According to DFT-r2SCAN, the (211) surface of LaMg3H8 (Pm-3m) (remark: perhaps lowered by a distortion) has a surface energy of 0.3 J/m2.
At the DFT-r2SCAN level, cubic CeYRh4 (No. 216) shows a shear modulus of 55 GPa and a Young's modulus of 148 GPa.
At the DFT-HSE06 level, SrAgP (P63/mmc) shows a computed least direct gap of 0.96 eV.
According to r2SCAN+U, triclinic SrCaCu(PO4)2 (No. 2) has a shear modulus of 37 GPa and a Young's modulus of 96 GPa.